DFT results

Ni2B in I4/mcm, -1% biaxial strain in the (110) plane
functional: DFT (LDA)
density of states within about 0.2 eV of the Fermi energy: 0.623 states/eV per atom

SnInTa2S4 in No. 187, +0.75% [0001] uniaxial strain
functional: DFT-PBEsol
strain averaged over the two transverse directions: -0.070 %

Bi4Pt in No. 125
functional: DFT-r2SCAN
remark: doubtful
DOS at EF: 0.435 states/eV per atom

Al6NP3Sb2 in P3m1, at 1.5 GPa
functional: DFT-r2SCAN
volume per atom: 21.0 Å3/atom